{"compound": "cubic Ir", "space_group": "#225", "system": "decohesion at a (111) layer of interstitial hydrogen atoms, 15.63 H atoms/nm² (1 per primitive in-plane cell), charge-neutral supercell, cleaved between atomic layers 2.22 Å apart", "method": "RPBE on rescaled r2SCAN geometries", "remark": "not checked against measurements", "change in rigid work of separation per H atom relative to the pure crystal [eV]": -1.18, "critical stress σc for rigid cleavage, estimated at the r²SCAN peak-stress opening [GPa]": 17.2, "relative shift of the maximum traction from the pure-crystal value, estimated at the opening of maximum traction in r2SCAN [%]": -54.3}